NaAcTc$_{2}$O$_{8}$ (I-4, No. 82); r²SCAN; main component V$_{zz}$ of the EFG tensor at Na: -0.028 ×10²¹ V/m²; (V$_{xx}$ − V$_{yy}$)/V$_{zz}$ at the Na site: 0.00; magnitude of e²qQ/h at the Na site: 0.071 MHz; position of the highest-frequency peak in the sodium NQR spectrum: 0.036 MHz; main component V$_{zz}$ of the EFG tensor at Ac: -8.76 ×10²¹ V/m²; (V$_{xx}$ − V$_{yy}$)/V$_{zz}$ at the Ac site: 0.00
YPtGa$_{2}$ (Cmcm, No. 63); r²SCAN; density of states at the Fermi level with spin-orbit coupling: 0.34 per eV per atom
SnNb$_{3}$(PO$_{4}$)$_{6}$ (R3, No. 146); r²SCAN; bulk modulus B$_{0}$: 65 GPa
HgPd$_{4}$F$_{12}$ (I4/mmm, No. 139); r²SCAN; plasma frequency: 1.86 eV; rms electron group velocity at E$_{F}$: 4.73 ×10⁵ m/s; ρλ: 68.7 ×10⁻¹⁶ Ω m²; minimum unscreened plasma frequency: 0.60 eV; plasma frequency along the direction where it is highest: 3.12 eV; electrical resistivity times electron mean free path (ρ·λ) for transport along the best axis: 25.0 ×10⁻¹⁶ Ω m²
Ni$_{5}$Zn$_{2}$Ga (I4/mmm, No. 139); r²SCAN; free-carrier plasma energy without interband screening: 4.21 eV; minimum unscreened ħω_p over polarizations: 3.76 eV; energy of the lowest-lying plasmon: 14.98 eV; −ε$_{1}$/ε$_{2}$ at 633 nm: 0.62; solar absorptance at zero transmittance: 36 %; visible transmittance T$_{vis}$ at a film thickness of 10 nm: 31 %
Y$_{3}$MgAgAu$_{2}$Ga$_{2}$ (Amm2, No. 38); r²SCAN; density of states at the Fermi energy: 0.50 per eV per atom
Rb3Y3USe8 (R-3m); r2SCAN+rVV10; average volume per atom: 32 Å³ per atom
AgZnPO$_{4}$ (P2$_{1}$/c, No. 14); r²SCAN; second-order elastic constant C$_{11}$: 79.6 GPa; second-order elastic constant C$_{12}$: 51.4 GPa; second-order elastic constant C$_{13}$: 53.7 GPa; second-order elastic constant C$_{22}$: 101 GPa; second-order elastic constant C$_{23}$: 69.8 GPa; second-order elastic constant C$_{33}$: 107 GPa